Calculated properties

Calculations on monoclinic ZrHfO4 [P21, No. 4] with DFT-PBE (remark: doubtful) yield an orientationally averaged effective hole mass (harmonic average) of 2.442 m₀.

Calculations on tetragonal Al4PAs3 [P-4m2, No. 115] with DFT-PBEsol yield an orientationally averaged effective hole mass (harmonic average) of 0.280 m₀, a G_H of 40.91 GPa, a Young's modulus E in the Hill approximation of 104.0 GPa, an elastic stiffness constant C11 of 138.7 GPa and an elastic stiffness constant C12 of 31.75 GPa.

Calculations on ScInAl2N4 [P4/mmm] with DFT-r2SCAN (remark: doubtful) yield an orientationally averaged effective hole mass (harmonic average) of 0.485 m₀.

With DFT-PBEsol, we obtain for monoclinic CuLaS2 [P21/c, No. 14] (+2% strain along [010], no Poisson relaxation) an orientationally averaged effective hole mass (harmonic average) of 0.456 m₀, a strain energy per atom of 3.539 meV atom⁻¹ and a σ_uniaxial (tensile > 0) of 2.914 GPa.

Calculations on In2SeS [P-6m2] (-1% biaxial strain in the (0001) plane) with vdW-DF-C09 yield an orientationally averaged effective hole mass (harmonic average) of 0.188 m₀, a strain energy per atom of 1.252 meV atom⁻¹ and a mean biaxial stress (tension positive) of -0.850 GPa.

Calculations on a sheet of GeS (+1.6% uniaxial strain in its plane, at right angles to a shortest lattice vector, other dimensions held) with DFT-PBEsol yield an orientationally averaged effective hole mass (harmonic average) of 0.214 m₀, a strain energy per atom of 0.528 meV atom⁻¹ and a uniaxial membrane stress (negative in compression) of 0.404 N/m.

With DFT-r2SCAN, we obtain for orthorhombic TiZrSn2O6 [Pmm2, No. 25] (+3% axial strain in the [010] direction) (remark: doubtful) an orientationally averaged effective hole mass (harmonic average) of 0.528 m₀.

With DFT-PBEsol, we obtain for tetragonal NbTaNa2O6 [P4/mmm, No. 123] (-4.5% axial strain in the [100] direction) (remark: doubtful) an orientationally averaged effective hole mass (harmonic average) of 1.579 m₀.

With DFT-r2SCAN, we obtain for YTaS4 [C2/c] an orientationally averaged effective hole mass (harmonic average) of 0.433 m₀.

Calculations on an ultrathin sheet of ZrSSe (in-plane strain: -0.8%, biaxial) with GFN1-xTB (tight binding) yield an orientationally averaged effective hole mass (harmonic average) of 0.464 m₀, a strain energy per atom of 1.110 meV atom⁻¹ and an avg. in-plane σ_2D (tension > 0) of -0.532 N/m.

Calculations on cubic antiperovskite Na3OCl with DFT-PBEsol yield an orientationally averaged effective hole mass (harmonic average) of 1.613 m₀.

Calculations on rhombohedral AgNO3 [R3m, No. 160] with LAK yield an orientationally averaged effective hole mass (harmonic average) of 2.274 m₀.

With DFT-PBE, we obtain for monoclinic ZnCd2CaO4 [Pm, No. 6] an orientationally averaged effective hole mass (harmonic average) of 0.507 m₀.

With rev-vdW-DF2, we obtain for trigonal MoWSe4 [P-3m1, No. 164] (P = 1.5 GPa) an orientationally averaged effective hole mass (harmonic average) of 0.942 m₀.

Calculations on rhombohedral ZnMg3Si2O8 [R-3m, No. 166] ((0001) plane strained biaxially by +2.4%, remaining dimensions unchanged) with DFT-PBEsol yield an orientationally averaged effective hole mass (harmonic average) of 1.438 m₀.

With PBEsol+D3, we obtain for MgCO3 [Pnma] (remark: doubtful) an orientationally averaged effective hole mass (harmonic average) of 4.787 m₀.

When unstrained GaAs (F-43m) is measured, the hole mass is 0.51 m_e (density-of-states). Calculations on GaAs (-2.4% biaxial strain parallel to (001)) with DFT-PBE (remark: doubtful: the gap is so narrow that the bands may be inverted) yield an orientationally averaged effective hole mass (harmonic average) of 0.047 m₀.

With LAK, we obtain for orthorhombic TaBiPb2O6 [Pmm2, No. 25] (remark: doubtful) an orientationally averaged effective hole mass (harmonic average) of 1.488 m₀.

With rev-vdW-DF2, we obtain for SnGeF2I2 [R-3m] an orientationally averaged effective hole mass (harmonic average) of 0.501 m₀.

Calculations on monoclinic YCuCl4 [P2/m, No. 10] with PBE+D3(BJ) (remark: doubtful) yield an orientationally averaged effective hole mass (harmonic average) of 2.739 m₀.

With rev-vdW-DF2, we obtain for trigonal ZnPbSe2 [P3m1, No. 156] an orientationally averaged effective hole mass (harmonic average) of 0.538 m₀.

With rev-vdW-DF2, we obtain for monoclinic B2NP [C2/m, No. 12] an orientationally averaged effective hole mass (harmonic average) of 0.522 m₀.

Calculations on monoclinic NbTaO5 [Pm, No. 6] with DFT (LDA) (remark: doubtful) yield an orientationally averaged effective hole mass (harmonic average) of 1.998 m₀.

With DFT-PBE, we obtain for YGa4N5 [R-3m] (remark: doubtful) an orientationally averaged effective hole mass (harmonic average) of 0.965 m₀.